DFT results

Cr2Mn3Ga (P-3m1), no spin
functional: r2SCAN
formation enthalpy: 0.23 eV per atom